With MEAM (force field), we obtain for L10 NiFe (space group P4/mmm, tetragonal) a lowest zone-center optical phonon frequency (negative if imaginary) of 158.0 cm-1.

With PBEsol, we obtain for Ga2Al4Sb3As3 (space group P3m1, trigonal) a lowest zone-center optical phonon frequency (negative if imaginary) of 27.18 cm-1.

Calculations on Ca3Fe2O4Cl2 (space group I4/mmm, tetragonal) with PET-OMat-S (machine-learned potential) yield a lowest zone-center optical phonon frequency (negative if imaginary) of 64.57 cm-1.

With PBEsol+U, we obtain for the lithium molybdenum selenide Li2MoSe4 (space group Fd-3m, cubic) a lowest zone-center optical phonon frequency (negative if imaginary) of 45.00 cm-1.

Calculations on SrTl2MoWO8 (space group R3m) with PET-OMAD-S (machine-learned potential) yield a lowest zone-center optical phonon frequency (negative if imaginary) of -54.78 cm-1.

Calculations on intermetallic WCu8 (space group I4/mmm, tetragonal) with PBEsol yield a lowest zone-center optical phonon frequency (negative if imaginary) of 112.8 cm-1.

Calculations on HgCdSTe (space group R3m, rhombohedral) (-1% biaxial strain in the (0001) plane) with SG4 yield a lowest zone-center optical phonon frequency (negative if imaginary) of 22.84 cm-1.

With PET-MAD-S 1.6 (machine-learned potential), we obtain for B3AlN2As2 (space group Pm, monoclinic) a lowest zone-center optical phonon frequency (negative if imaginary) of -274.0 cm-1.

With SevenNet-0 (machine-learned potential), we obtain for the magnesium gallium sulfide MgGa2S4 (space group R3m, rhombohedral) a lowest zone-center optical phonon frequency (negative if imaginary) of 43.17 cm-1.

With MACE-MPA-0 (machine-learned potential), we obtain for intermetallic Co2CuAl4 (space group R-3m, rhombohedral) a lowest zone-center optical phonon frequency (negative if imaginary) of 116.3 cm-1.

Calculations on intermetallic Mg3Pt3Cu2 (space group Immm, orthorhombic) with PET-OMat-S (machine-learned potential) yield a lowest zone-center optical phonon frequency (negative if imaginary) of 67.80 cm-1.

Calculations on Eu3Mg4Y (space group P4/mmm) with r2SCAN yield a lowest zone-center optical phonon frequency (negative if imaginary) of 48.76 cm-1.

Calculations on the gold gallium telluride AuGaTe2 (space group I4/mcm, tetragonal) with PET-MAD-S 1.6 (machine-learned potential) (remark: doubtful: it relaxed to a cell whose proportions differ from the given one's by over 8%) yield a lowest zone-center optical phonon frequency (negative if imaginary) of -59.11 cm-1.

With AM05, we obtain for Li2PbGeSe4 (space group I-42m) a lowest zone-center optical phonon frequency (negative if imaginary) of 24.77 cm-1.

With PBEsol, we obtain for Ti2MnFeIr2Al2 (space group P-4m2, tetragonal) a lowest zone-center optical phonon frequency (negative if imaginary) of 126.4 cm-1.

Calculations on intermetallic Re3Fe3Ga2 (space group Pmmm, orthorhombic) with MACE-MPA-0 (machine-learned potential) yield a lowest zone-center optical phonon frequency (negative if imaginary) of 27.21 cm-1.

With PET-OMat-S (machine-learned potential), we obtain for intermetallic Sr2CoPd3Zn4 (space group P-4m2, tetragonal) a lowest zone-center optical phonon frequency (negative if imaginary) of 40.79 cm-1.

Calculations on SrNiH6 (space group R-3m) with MACE-MPA-0+D3(BJ) (machine-learned potential) yield a lowest zone-center optical phonon frequency (negative if imaginary) of 95.93 cm-1.

Calculations on Mg2CoAs2O8 (space group P-1, triclinic) with PET-OMat-S (machine-learned potential) yield a lowest zone-center optical phonon frequency (negative if imaginary) of 73.80 cm-1.

Calculations on the hafnium gallium silicide Hf5Ga2Si3 (space group R-3m, rhombohedral) with MACE-MPA-0 (machine-learned potential) yield a lowest zone-center optical phonon frequency (negative if imaginary) of 50.64 cm-1.

Calculations on intermetallic KZnBi (space group P4/nmm, tetragonal) with PBEsol yield a lowest zone-center optical phonon frequency (negative if imaginary) of 21.77 cm-1.

With r2SCAN, we obtain for BaAl4 (space group I4/mmm) (-0.75% biaxial strain in the (001) plane) a lowest zone-center optical phonon frequency (negative if imaginary) of 82.89 cm-1.

With r2SCAN, we obtain for intermetallic PuPt (space group R-3m, rhombohedral) (remark: not the ground state; doubtful) a lowest zone-center optical phonon frequency (negative if imaginary) of 49.23 cm-1.

With PBEsol, we obtain for PbCdSeTe (space group P-4m2) a lowest zone-center optical phonon frequency (negative if imaginary) of -27.73 cm-1.

Calculations on Ni2GeS4 (space group Fd-3m, cubic) with LDA yield a lowest zone-center optical phonon frequency (negative if imaginary) of 94.59 cm-1.

With PET-OMat-S (machine-learned potential), we obtain for intermetallic NiIr2Cu21 (space group P2/m, monoclinic) a lowest zone-center optical phonon frequency (negative if imaginary) of 47.39 cm-1.

With PET-OMat-S (machine-learned potential), we obtain for the uranium osmium carbide U2OsC2 (space group I4/mmm, tetragonal) (+3.6% biaxial strain in the (001) plane) a lowest zone-center optical phonon frequency (negative if imaginary) of 90.38 cm-1.

With PET-OMat-S (machine-learned potential), we obtain for intermetallic Co2AuSn (space group P4/mmm, tetragonal) (+2% biaxial strain in the (100) plane) a lowest zone-center optical phonon frequency (negative if imaginary) of 78.22 cm-1.

Calculations on the silver aluminum silicide Ag9Al5Si (space group R3, rhombohedral) with PET-OMAD-S (machine-learned potential) yield a lowest zone-center optical phonon frequency (negative if imaginary) of -35.16 cm-1.

Calculations on C2H3P (space group Cmc21, orthorhombic) (at 3 GPa) with vdW-DF3-opt2 yield a lowest zone-center optical phonon frequency (negative if imaginary) of 103.9 cm-1.

With PET-OMAD-S (machine-learned potential), we obtain for B3Al4As6Bi (space group Imm2, orthorhombic) a lowest zone-center optical phonon frequency (negative if imaginary) of 40.05 cm-1.

With r2SCAN+D3(BJ), we obtain for C14H4S12 (space group P-1, triclinic) a lowest zone-center optical phonon frequency (negative if imaginary) of 47.40 cm-1.